* baddeleyite-type HfO2, vacancy-Zr pair (V_O–Zr_Hf), charge -1, spin 1/2, on the O site with 4 Hf at a mean 2.20 Å, about C1 symmetry, nucleus: O with 4 Hf at 2.12 to 2.26 Å, 3.89 Å from the atom with the most spin: HSE06 isotropic ¹⁷O hyperfine coupling a -4.83 MHz, axial ¹⁷O hyperfine coupling b (A∥ = a + 2b) -3.09 MHz, quadrupole coupling eQVzz/h of ¹⁷O -1.35 MHz, field-gradient asymmetry η 0.19, net spin on the atom (in its Voronoi cell) 0.040 electrons, net s spin on the atom (in its PAW sphere) 0.001 electrons